PBEsol + dilute-defect thermodynamics gives W$_5$Si$_3$ [I4/mcm, #140] (0.2 at% Si above stoichiometry) (remark: the same calculation in r2SCAN missed its lab check on diffusion in compounds; a lower path may exist) a Q$_{eff}$(V_Si, ⟂ c, 300 °C) = E$_f$ + E$_m$ of 7.57 eV, a total effective activation energy Q for diffusion perpendicular to the c axis by the Si antisite/vacancy defect pair at 300 °C, sum of formation and migration terms of 4.31 eV, a total effective activation energy Q for diffusion perpendicular to the c axis by the W antisite/vacancy defect pair at 300 °C, sum of formation and migration terms of 9.21 eV and a Q$_{eff}$ (E$_f$ + E$_m$) for diffusion via W interstitials, ⊥ c, 300 °C of 7.61 eV.
r2SCAN + dilute-defect thermodynamics predicts that HfSi$_2$ [Cmcm, #63] (0.2 at% Hf above stoichiometry) (remark: this method missed its lab check on diffusion in compounds) has an effective activation energy for Si vacancy-mediated diffusion along the a axis at 300 °C (formation + migration) of 1.55 eV, an apparent a-axis diffusion activation energy at 300 °C, Hf antisite–vacancy complex mechanism, formation plus migration of 2.89 eV and an effective diffusion activation energy E$_a$ at 300 °C, Si self-interstitial mechanism, a direction, sum of formation and migration energies of 4.97 eV.
PBEsol + dilute-defect thermodynamics gives LaSi$_2$ [I4$_1$/amd, #141] (0.2 at% Si above stoichiometry) (remark: the same calculation in r2SCAN missed its lab check on diffusion in compounds) a c-axis effective activation energy for diffusion mediated by Si vacancies at 300 °C, E$_f$ + E$_m$ of 1.77 eV and an effective activation energy for diffusion along c via the La antisite-vacancy pair at 300 °C (formation + migration) of 8.77 eV.
RPBE + dilute-defect thermodynamics predicts that PdSi [Pnma, #62] (0.2 at% Si above stoichiometry) (remark: the same calculation in r2SCAN missed its lab check on diffusion in compounds) has an effective activation energy for Si vacancy-mediated diffusion along the a axis at 300 °C (formation + migration) of 2.40 eV and an effective diffusion activation energy E$_a$ at 300 °C, Pd self-interstitial mechanism, a direction, sum of formation and migration energies of 3.95 eV.
r2SCAN + dilute-defect thermodynamics predicts that TiSi2 [Cmcm] (0.2 at.% excess Ti) (remark: this method missed its lab check on diffusion in compounds) has an effective activation energy for diffusion via Si vacancies along the b axis at 300 °C (formation + migration) of 1.83 eV and an E$_a$^eff (Si_i, b axis, 300 °C), formation + migration of 6.54 eV.
r2SCAN + dilute-defect thermodynamics gives Ti$_5$Si$_3$ [P6$_3$/mcm, #193] (0.2 at% Ti above stoichiometry) (remark: this method missed its lab check on diffusion in compounds) a c-axis effective activation energy for diffusion mediated by Si vacancies at 300 °C, E$_f$ + E$_m$ of 3.46 eV and a c-axis effective activation energy for diffusion mediated by Ti vacancies at 300 °C, E$_f$ + E$_m$ of 4.97 eV.